{"formula": "CaSb", "sg": "P-62m", "case": "neutral Ca vacancy (V_Ca) (site 2 of 2), supercell of 36 atoms", "xc": "r2SCAN", "avg. 1NN radial relaxation around the defect (+ outward, − inward) [Å]": 0.029, "maximum host-atom displacement [Å]": 0.093}
{"formula": "ordered Mg0.125Cd0.25Zn0.625O", "sg": "Pm", "case": "neutral O vacancy (V_O) (site 2 of 8), supercell of 32 atoms", "xc": "HSE06", "avg. 1NN radial relaxation around the defect (+ outward, − inward) [Å]": -0.104, "maximum host-atom displacement [Å]": 0.249}
{"formula": "ScAgTe2", "sg": "P-42_1m", "case": "neutral Ag vacancy (V_Ag), supercell of 32 atoms", "xc": "r2SCAN", "avg. 1NN radial relaxation around the defect (+ outward, − inward) [Å]": -0.128, "maximum host-atom displacement [Å]": 0.207}
{"formula": "Sc3O", "sg": "P6_3/mcm", "case": "neutral O vacancy (V_O), supercell of 24 atoms", "xc": "r2SCAN", "avg. 1NN radial relaxation around the defect (+ outward, − inward) [Å]": 0.059, "maximum host-atom displacement [Å]": 0.060}
{"formula": "CaZnSi", "sg": "P6_3/mmc", "case": "neutral Zn-on-Ca antisite defect (Zn_Ca), supercell of 24 atoms", "xc": "r2SCAN", "avg. 1NN radial relaxation around the defect (+ outward, − inward) [Å]": -0.016, "maximum host-atom displacement [Å]": 0.210}
{"formula": "ordered Cd0.875Hg0.125S0.5Se0.5", "sg": "P1", "case": "neutral Cd vacancy (V_Cd) (site 3 of 7), supercell of 32 atoms", "xc": "r2SCAN", "avg. 1NN radial relaxation around the defect (+ outward, − inward) [Å]": -0.135, "maximum host-atom displacement [Å]": 0.192}
{"formula": "Sc2Zn3Si", "sg": "Fmmm", "case": "neutral Sc vacancy (V_Sc) (next to 2 Sc, 4 Si and 8 Zn), supercell of 36 atoms", "xc": "r2SCAN", "avg. 1NN radial relaxation around the defect (+ outward, − inward) [Å]": -0.080, "maximum host-atom displacement [Å]": 0.180}
{"formula": "Na2Li2IrO4", "sg": "C2/m", "case": "neutral O vacancy (V_O) (4-fold site), supercell of 27 atoms", "xc": "r2SCAN", "avg. 1NN radial relaxation around the defect (+ outward, − inward) [Å]": 0.141, "maximum host-atom displacement [Å]": 0.210}